First-principles data

ordered Ga0.25Al0.75Sb (Pmm2); r2SCAN meta-GGA; density: 4.515 g cm⁻³; average distance from each atom to its closest neighbor: 2.667 Å; unit-cell edge length a: 4.364 Å; cell length b: 8.729 Å; lattice parameter c: 6.156 Å; average distance from Sb to its 4 nearest neighbors: 2.670 Å
Ce1 Sc1 Si1 (I4/mmm); HSE06 hybrid DFT; net spin moment: 0.66 μ_B/atom
In2Al3Sb5 (R3m); DFT (PBEsol); volume: 31.2 Å³ per atom
Ca1 La1 (P-6m2); DFT-LDA; E_f: 0.07 eV atom⁻¹
berndtite (stannic sulfide) (P-3m1); r²SCAN+rVV10; volume: 23.0 Å³ per atom
B2 IrAl (Pm-3m), +1.5% biaxial strain in the (110) plane; r²SCAN-L; calculated bandgap: 0.00 eV
Cu1 Si2 Y3 Zn3 (P-62m); r2SCAN meta-GGA; density: 5.763 g cm⁻³; average distance from each atom to its closest neighbor: 2.700 Å; unit-cell edge length a: 6.765 Å; lattice parameter c: 4.235 Å; average nearest-neighbor distance at the 9-coordinate Cu site: 2.703 Å
Ga2 La1 Ti2 (I4/mmm); DFT-LDA; net spin moment: 0.00 μ_B/atom